At the DFT (PBEsol) level, La₂CH₂ (I4̄m2, tetragonal) shows a volume of 25.2 Å³ per atom.